{"compound": "amorphous In-Ga oxide (In:Ga = 1:5)", "system": "O atom (bonded to 1 In and 2 Ga at 1.84 to 2.21 Å), defect-free, quenched sample 2", "method": "DFT (r2SCAN)", "remark": "such values missed their lab check; a learned potential made the glass", "¹⁷O quadrupolar coupling constant C_Q [MHz]": 5.48, "η_Q": 0.21}
{"compound": "TiP-type zirconium monophosphide", "method": "RPBE//rev-vdW-DF2", "remark": "not checked against measurements", "heat of formation (from solid Zr and black phosphorus) [eV atom⁻¹]": -1.41}
{"compound": "H adatom on Mo(110) precovered with 14.3 Si atoms per nm²", "system": "1.12 nm² of surface per periodic cell", "method": "optB88-vdW//rev-vdW-DF2", "remark": "the same calculation in rev-vdW-DF2 missed its lab check on clean surfaces", "ΔE_f (vs. H2(g)) [eV]": -0.31, "adsorption energy difference from the bare surface (positive if weaker) [eV]": 0.36}
{"compound": "polar orthorhombic Hf0.5Zr0.5O2 (space group Pca2₁)", "system": "zero stress, single Hf16Zr16O64 SQS, homogeneous polarization switching via the tetragonal phase", "method": "HSE06 on r2SCAN+rVV10 geometries", "remark": "not checked against measurements", "ferroelectric switching barrier [meV per formula unit]": 59.4}
{"compound": "tetragonal tungsten disilicide", "space_group": "I4/mmm", "system": "suspended (110)-oriented film, 1.14 nm in thickness,, 5 monolayers, 300 K, transport along [1-1-1]", "method": "DFT (r2SCAN)", "remark": "not checked against measurements", "ballistic conductance per width G/W at -0.2 eV relative to the Fermi level [G₀/nm]": 7.99, "ballistic conductance per width G/W at -0.1 eV relative to the Fermi level [G₀/nm]": 7.23, "ballistic conductance per width G/W at +0.1 eV relative to the Fermi level [G₀/nm]": 5.28, "ballistic conductance per width G/W at +0.2 eV relative to the Fermi level [G₀/nm]": 5.11}
{"compound": "gas-phase silylation Al(CH3CH(CH3)O)(CH3)2 + SiH4 → Al(SiH3)(CH3)2 + CH3CH(CH3)OH", "method": "transition-state theory with Eckart tunneling on CCSD(T)//ωB97X-D3(BJ)", "remark": "not checked against measurements", "decadic logarithm of the reaction rate constant in cm³ per molecule per second at 100 °C in the high-pressure limit": -32.0, "decadic logarithm of the reaction rate constant in cm³ per molecule per second at 200 °C in the high-pressure limit": -28.1, "decadic logarithm of the reaction rate constant in cm³ per molecule per second at 300 °C in the high-pressure limit": -25.4, "decadic logarithm of the reaction rate constant in cm³ per molecule per second at 400 °C in the high-pressure limit": -23.6}
{"compound": "lone bismuth adatom on suspended monolayer 1H-MoS2 with one Mo vacancy and its entire first S coordination shell of six atoms also vacant", "system": "where the adatom comes to rest", "method": "r2SCAN+rVV10", "Bader charge of Bi [e]": -0.34, "μ_Bi (Hirshfeld) [μ_B]": 0.03, "total spin magnetic moment [μ_B]": 1, "shortest Bi–Mo distance d_min [Å]": 2.99}
{"compound": "Sc-substituted GaN in the layered hexagonal phase, kept flat, with Sc at 41.7% cation-site occupancy", "system": "lattice-matched in plane to wurtzite (0001), biaxially strained by +1%, one SQS supercell (Ga28Sc20N48)", "method": "DFT (LDA)", "remark": "not checked against measurements", "lattice constant a [Å]": 3.336, "cell length c [Å]": 4.642}
{"compound": "Mo(OH)⁻ + OH channel of dissociative attachment to Mo(OH)2 in the gas phase", "method": "CCSD(T)//ωB97X-D3(BJ)", "remark": "not checked against measurements", "thermochemical threshold E_th(0 K) [eV]": 3.53}
{"compound": "HF over Ru(0001) partly covered by a (2×2) O adlayer of one-quarter monolayer in hcp threefold hollows", "system": "0.99 intact molecules per nm²", "method": "r2SCAN+rVV10", "remark": "not checked against measurements", "adsorption energy (negative if bound) [eV]": -0.55}
{"compound": "Mo_5 cluster on monolayer MoTe2", "system": "most stable configuration found, no reaction with the surface", "method": "rev-vdW-DF2", "remark": "the same calculation in r2SCAN+rVV10 missed its lab check", "formation energy per atom relative to the bulk metal [eV]": 2.81, "binding energy per atom relative to free atoms (positive = bound) [eV]": 3.95}
{"compound": "gas-phase reaction SiCl(CH3)3 + Si(OH)(NH2)3 → Si(CH3)3(OSi(NH2)3) + HCl", "system": "second reactant: a molecular model of a silanol on nitride; surface modeled: silicon nitride", "method": "transition-state theory with Eckart tunneling on PW6B95-D3(BJ)//ωB97X-D3(BJ)", "remark": "not checked against measurements", "decadic logarithm of the reaction rate constant in cm³ per molecule per second at 100 °C in the high-pressure limit": -28.3, "decadic logarithm of the reaction rate constant in cm³ per molecule per second at 200 °C in the high-pressure limit": -25.7, "decadic logarithm of the reaction rate constant in cm³ per molecule per second at 300 °C in the high-pressure limit": -24.0, "decadic logarithm of the reaction rate constant in cm³ per molecule per second at 400 °C in the high-pressure limit": -22.7}